Simulation summary

ωB97M(2)//PBE0-D3(BJ) gives the gas-phase reaction SbCl3(PMe3) → SbCl3 + PMe3 (remark: not checked against measurements) a DH_298 (bond dissociation enthalpy) of 51.1 kJ mol⁻¹.